First-principles data

orthorhombic Ag3SbTe4 [Pmn21]; r2SCAN+rVV10; mean Bader basin volume (Ag): 25.2 Å³; mean Bader basin volume (Sb): 29.1 Å³; mean Bader basin volume (Te): 38.7 Å³
triclinic InCrF3 [P-1]; r2SCAN+U+rVV10; mean Bader basin volume (In): 25.3 Å³; mean Bader basin volume (Cr): 11.2 Å³; mean Bader basin volume (F): 13.6 Å³
α-lanthanum disulfide [P21/c]; r²SCAN; mean Bader basin volume (La): 20.2 Å³; mean Bader basin volume (S): 25.0 Å³
monoclinic C16H13NO2S [Cc]; r2SCAN+rVV10; mean Bader basin volume (C): 9.7 Å³; mean Bader basin volume (H): 6.2 Å³; mean Bader basin volume (O): 14.7 Å³; mean Bader basin volume (N): 22.1 Å³; mean Bader basin volume (S): 26.3 Å³
monoclinic CaAg2SiF8 [P2/m]; r²SCAN; mean Bader basin volume (Ag): 20.3 Å³; mean Bader basin volume (Ca): 12.6 Å³; mean Bader basin volume (Si): 2.3 Å³; mean Bader basin volume (F): 14.0 Å³
tetragonal FeNi12As3 [P4/mmm]; r²SCAN; mean Bader basin volume (Fe): 10.1 Å³; mean Bader basin volume (Ni): 10.5 Å³; mean Bader basin volume (As): 14.1 Å³
orthorhombic MoCoB3 [Cmcm]; r²SCAN; mean Bader basin volume (Mo): 11.1 Å³; mean Bader basin volume (Co): 9.2 Å³; mean Bader basin volume (B): 7.1 Å³
YPdGa [P-6m2]; r²SCAN; mean Bader basin volume (Y): 15.5 Å³; mean Bader basin volume (Pd): 24.5 Å³; mean Bader basin volume (Ga): 20.5 Å³
CuCrIrO6 [Cc]; r2SCAN+U; mean Bader basin volume (Cu): 9.4 Å³; mean Bader basin volume (Cr): 6.7 Å³; mean Bader basin volume (Ir): 10.8 Å³; mean Bader basin volume (O): 11.3 Å³
tetragonal Ti2PtCu [P4/mmm]; r²SCAN; mean Bader basin volume (Ti): 10.6 Å³; mean Bader basin volume (Pt): 23.1 Å³; mean Bader basin volume (Cu): 15.0 Å³
pyrochlore lutetium titanate; r²SCAN; mean Bader basin volume (Lu): 11.7 Å³; mean Bader basin volume (Ti): 6.7 Å³; mean Bader basin volume (O): 12.6 Å³
monoclinic C10H7N5O2 [Cc]; r2SCAN+rVV10; mean Bader basin volume (C): 9.5 Å³; mean Bader basin volume (H): 5.0 Å³; mean Bader basin volume (O): 16.2 Å³; mean Bader basin volume (N): 14.0 Å³
monoclinic LiTlCdSe3 [Cm]; r2SCAN+rVV10; mean Bader basin volume (Li): 3.7 Å³; mean Bader basin volume (Tl): 26.4 Å³; mean Bader basin volume (Cd): 22.3 Å³; mean Bader basin volume (Se): 37.0 Å³
monoclinic C6H4ClIO2S [P21/c]; r2SCAN+rVV10; mean Bader basin volume (C): 11.1 Å³; mean Bader basin volume (H): 6.5 Å³; mean Bader basin volume (O): 17.8 Å³; mean Bader basin volume (S): 6.8 Å³; mean Bader basin volume (I): 42.2 Å³; mean Bader basin volume (Cl): 28.7 Å³
LaCoCuAl5 [Imm2]; r²SCAN; mean Bader basin volume (La): 22.6 Å³; mean Bader basin volume (Co): 29.9 Å³; mean Bader basin volume (Cu): 26.7 Å³; mean Bader basin volume (Al): 11.7 Å³
orthorhombic Sc4CoSe [Pnma]; r²SCAN; mean Bader basin volume (Sc): 13.9 Å³; mean Bader basin volume (Co): 30.9 Å³; mean Bader basin volume (Se): 29.8 Å³
Cs6MgBr8 [Fm-3m]; r2SCAN+rVV10; mean Bader basin volume (Cs): 39.7 Å³; mean Bader basin volume (Mg): 6.3 Å³; mean Bader basin volume (Br): 44.6 Å³
monoclinic MgIn5 [C2/m]; r²SCAN; mean Bader basin volume (Mg): 9.2 Å³; mean Bader basin volume (In): 28.3 Å³
tetragonal HfNi12Ga3 [P4/mmm]; r²SCAN; mean Bader basin volume (Hf): 11.7 Å³; mean Bader basin volume (Ni): 11.5 Å³; mean Bader basin volume (Ga): 11.0 Å³
orthorhombic MoRh5Pt2 [Pbam]; r²SCAN; mean Bader basin volume (Mo): 12.0 Å³; mean Bader basin volume (Rh): 14.0 Å³; mean Bader basin volume (Pt): 16.2 Å³
rhombohedral Mg2Ir3Sn [R-3m]; r²SCAN; mean Bader basin volume (Mg): 6.2 Å³; mean Bader basin volume (Ir): 25.0 Å³; mean Bader basin volume (Sn): 17.8 Å³
monoclinic TmMoO4F [P21/c]; r²SCAN; mean Bader basin volume (Tm): 11.7 Å³; mean Bader basin volume (Mo): 10.2 Å³; mean Bader basin volume (O): 14.6 Å³; mean Bader basin volume (F): 13.5 Å³
orthorhombic LiIn(CN2)2 [Pbcn]; r²SCAN; mean Bader basin volume (Li): 3.5 Å³; mean Bader basin volume (In): 12.2 Å³; mean Bader basin volume (C): 6.5 Å³; mean Bader basin volume (N): 16.5 Å³
tetragonal CsK2TaO4 [I-42m]; r²SCAN; mean Bader basin volume (Cs): 36.6 Å³; mean Bader basin volume (K): 20.8 Å³; mean Bader basin volume (Ta): 12.6 Å³; mean Bader basin volume (O): 20.4 Å³